formula & symmetry & system & functional & remark & substitution energy [eV] \\
\hline
ZnAg4 & C2/m & copper at the silver position (Cu_Ag), 1 of 24 replaced & PET-MAD-S 1.6 (machine-learned potential) & - & 0.3 \\
NiCo5Ir & I4mm & gold at the iridium position (Au_Ir), 1 of 5 replaced & MACE-MPA-0 (machine-learned potential) & - & 0.5 \\
kesterite ZnCu2GeTe4 & - & silicon at the tellurium position (Si_Te), 1 of 16 replaced & hybrid DFT (HSE06) & doubtful: it includes the strain energy of another functional's geometry & 2.6 \\
ZnIr3 & I4/mmm & cadmium at the zinc position (Cd_Zn), 1 of 8 replaced & DFT (r2SCAN) & - & 1.3 \\
dipotassium ditelluride & P$\bar{6}$2m & rubidium atom occupying a potassium lattice site (site 1 of 2), 1 in 18 & hybrid DFT (HSE06) & - & 0.0 \\
Ti4Pb3SrO12 & Amm2 & indium at the lead position (In_Pb) (site 1 of 3), 1 of 6 replaced & r²SCAN+rVV10 & doubtful: it relaxed to a cell whose proportions differ from the given one's by over 8% & 1.0 \\
zinc aluminate spinel & Fd-3m & cobalt at the zinc position (Co_Zn), 1 of 4 replaced & DFT (PBEsol) & - & 2.1 \\
Cu5LaBa2S6 & C2/m & chlorine at the sulfur position (Cl_S) (3-fold site), 1 of 12 replaced & DFT (r2SCAN) & - & 0.6 \\
Sr3Ga3Ge2NbO14 & P321 & cobalt at the gallium position (Co_Ga), 1 of 6 replaced & hybrid DFT (HSE06) & doubtful: two programs disagree under PBEsol & 1.8 \\
As2SSe2 & C2/m & antimony at the selenium position (Sb_Se) (3-fold site), 1 of 12 replaced & DFT (LDA) & doubtful: it includes the strain energy of another functional's geometry & 1.0 \\
ZnAu2Mg4 & R-3m & tin at the zinc position (Sn_Zn), 1 of 7 replaced & rev-vdW-DF2 & doubtful: it includes the strain energy of another functional's geometry & 0.5 \\
vacancy-ordered double perovskite cesium hexabromotellurate & - & oxygen at the bromine position (O_Br), 1 of 24 replaced & DFT (PBEsol) & - & 0.9 \\
Sn3Ge2Se10 & P-3m1 & lead at the tin position (Pb_Sn) (site 2 of 2), 1 of 9 replaced & r²SCAN+rVV10 & doubtful: it includes the strain energy of another functional's geometry & 1.5 \\
NbTi2B4 & Immm & tantalum at the niobium position (Ta_Nb), 1 of 5 replaced & DFT (PBEsol) & - & 0.0 \\
Zn2SrP2 & I4/mmm & aluminum at the zinc position (Al_Zn), 1 of 10 replaced & vdW-DF2 & - & 0.0 \\
Ni2PtSi3 & R3m & tin at the silicon position (Sn_Si) (site 1 of 3), 1 of 12 replaced & optB88-vdW & doubtful: it includes the strain energy of another functional's geometry & 0.6 \\
stannite Cu2ZnSiTe4 & I-42m & Se substituting for Zn, 1 in 4 & PET-OMat-S (machine-learned potential) & - & 1.9 \\
NiSi (nickel monosilicide) & Pmmn & iron at the nickel position (Fe_Ni), 1 of 16 replaced & DFT (PBEsol) & - & -0.1 \\
BiAu2Sr2 & P4/mbm & indium at the gold position (In_Au), 1 of 12 replaced & hybrid DFT (HSE06) & doubtful: it includes the strain energy of another functional's geometry & 0.6 \\
PdSe2 (palladium diselenide) & Pa-3 & zinc at the palladium position (Zn_Pd), 1 of 8 replaced & r²SCAN+SOC & doubtful: it includes the strain energy of another functional's geometry & -0.2 \\
In7NP6 & Cm & Sb substituting for P (site 3 of 3), 1 in 12 & PET-OMat-S (machine-learned potential) & - & 0.6 \\
Ga7AlN5P3 & P3m1 & As substituting for N (site 5 of 5), 1 in 15 & SevenNet-l3i5 (machine-learned potential) & - & 2.0 \\
CuNi2PdSc4 & R-3m & cadmium at the palladium position (Cd_Pd), 1 of 4 replaced & DFT (r2SCAN) & - & 1.6 \\
InZn2Ca2 & P4/mbm & aluminum at the indium position (Al_In), 1 of 6 replaced & hybrid DFT (HSE06) & - & 0.7 \\